formula  space group  case  functional  remark  result
LiMnIrO6  P312  -  BEEF-vdW  doubtful  mean density of states in a window of roughly ±0.2 eV centred on EF 0.459 states/eV per atom; spin polarization near the Fermi level -73.16 %; maximum local spin moment 2.364 μ_B
FeCoNi2 (11-20) surface  P-3m1  4.9 Å thick film  r2SCAN+rVV10  -  mean density of states in a window of roughly ±0.2 eV centred on EF 0.947 states/eV per atom; spin polarization near the Fermi level -66.83 %; maximum local spin moment 3.281 μ_B
SrPtAl2Si (100) surface  I4mm  8.4 Å thick film  DFT-HSE06  -  mean density of states in a window of roughly ±0.2 eV centred on EF 0.246 states/eV per atom
Fe8Si (101) surface  I4/mmm  9.3 Å thick film  DFT-HSE06  -  mean density of states in a window of roughly ±0.2 eV centred on EF 0.349 states/eV per atom; spin polarization near the Fermi level -33.39 %; maximum local spin moment 3.143 μ_B
WFePt2 (110) surface  P4/mmm  5.8 Å thick film  DFT-r2SCAN  -  mean density of states in a window of roughly ±0.2 eV centred on EF 0.744 states/eV per atom; spin polarization near the Fermi level -33.30 %; maximum local spin moment 3.408 μ_B
BaMg2AuZn  I4mm  -  DFT-HSE06  -  mean density of states in a window of roughly ±0.2 eV centred on EF 0.608 states/eV per atom
YCuP (110) surface  I4_1md  4.1 Å thick film  DFT-r2SCAN  -  mean density of states in a window of roughly ±0.2 eV centred on EF 0.520 states/eV per atom
Ti2Ru5Al3 (110) surface  P2/m  5.5 Å thick film  DFT-PBEsol  -  mean density of states in a window of roughly ±0.2 eV centred on EF 0.790 states/eV per atom
V4NiGa  Cmmm  (010) surface, 12.4 Å film  WC  -  mean density of states in a window of roughly ±0.2 eV centred on EF 1.172 states/eV per atom
Zr2Co2Al  Immm  -  HSE12s  -  mean density of states in a window of roughly ±0.2 eV centred on EF 0.605 states/eV per atom
NiAg2Zn5  I4/mmm  -  DFT-HSE06  -  mean density of states in a window of roughly ±0.2 eV centred on EF 0.227 states/eV per atom
La3Ga2Ge4  -  film with its surfaces parallel to the (001) planes, thickness: approx. 8 Å, indexing: ordered cell, substitution: Sn for outermost Ga  DFT-PBEsol  -  mean density of states in a window of roughly ±0.2 eV centred on EF 0.398 states/eV per atom
PdPtSb2  P-3m1  (10-10) surface, 3.6 Å film  DFT-PBEsol  -  mean density of states in a window of roughly ±0.2 eV centred on EF 0.893 states/eV per atom
Fe8Pt  I4/mmm  (100) surface, 4.3 Å film  DFT-r2SCAN  -  mean density of states in a window of roughly ±0.2 eV centred on EF 1.004 states/eV per atom; spin polarization near the Fermi level -63.35 %; maximum local spin moment 3.125 μ_B
NbPt  -  (100) film, about 9 Å thick, with Ta for the outermost Nb  LDA (VWN)  -  mean density of states in a window of roughly ±0.2 eV centred on EF 1.021 states/eV per atom
ScMo5 (010) surface  Cmmm  9.6 Å thick film  optPBE-vdW  -  mean density of states in a window of roughly ±0.2 eV centred on EF 1.534 states/eV per atom
LaNiSiN  P4/nmm  (100) surface, 3.8 Å film  DFT-PBEsol  -  mean density of states in a window of roughly ±0.2 eV centred on EF 0.338 states/eV per atom
Ba2Sr2Zn  I4/mmm  -  DFT-PBEsol  -  mean density of states in a window of roughly ±0.2 eV centred on EF 1.161 states/eV per atom
Mg4CuGa (001) surface  C2/c  9.5 Å thick film  r2SCAN+SOC  -  mean density of states in a window of roughly ±0.2 eV centred on EF 0.404 states/eV per atom
Sc2Zr2N3  C2/m  (001) surface, 5.4 Å film  DFT-HSE06  -  mean density of states in a window of roughly ±0.2 eV centred on EF 0.564 states/eV per atom
LuPb2 (110) surface  I4/mmm  10.9 Å thick film  DFT-PBEsol  -  mean density of states in a window of roughly ±0.2 eV centred on EF 0.905 states/eV per atom
Zr4TiN5  I4/m  -  DFT (LDA)  -  mean density of states in a window of roughly ±0.2 eV centred on EF 0.394 states/eV per atom
Pt2Ag3  I4/mmm  (101) surface, 8.3 Å film  HSE12  -  mean density of states in a window of roughly ±0.2 eV centred on EF 0.255 states/eV per atom
MgScRhPd  -  (110) film, about 11 Å thick, with Li for the outermost Mg  DFT-HSE06  -  mean density of states in a window of roughly ±0.2 eV centred on EF 0.364 states/eV per atom
Pt2GaSi (001) surface  P2_1/m  6.2 Å thick film  DFT (LDA)  -  mean density of states in a window of roughly ±0.2 eV centred on EF 0.402 states/eV per atom
V4Pd (100) surface  Fmmm  10.7 Å thick film  DFT-HSE06  -  mean density of states in a window of roughly ±0.2 eV centred on EF 0.756 states/eV per atom
IrPdGe2 (100) surface  Pmn2_1  5.4 Å thick film  HISS+SOC  -  mean density of states in a window of roughly ±0.2 eV centred on EF 0.293 states/eV per atom
MoAs2 (110) surface  C2/m  6.1 Å thick film  DFT-r2SCAN  -  mean density of states in a window of roughly ±0.2 eV centred on EF 0.679 states/eV per atom
LaC8  P6/mmm  (10-10) surface, 8.6 Å film  DFT-HSE06  -  mean density of states in a window of roughly ±0.2 eV centred on EF 0.242 states/eV per atom
Au2Al  Fm-3m  -  HSE03  -  mean density of states in a window of roughly ±0.2 eV centred on EF 0.302 states/eV per atom; average Fermi velocity 14.59 10⁵ m/s
Ru2CoNi (11-20) surface  P-6m2  5.2 Å thick film  DFT-HSE06  -  mean density of states in a window of roughly ±0.2 eV centred on EF 0.405 states/eV per atom; spin polarization near the Fermi level -27.05 %; maximum local spin moment 2.287 μ_B
BaPdGe2 (11-20) surface  R-3m  6.4 Å thick film  r2SCAN+SOC  doubtful  mean density of states in a window of roughly ±0.2 eV centred on EF 0.502 states/eV per atom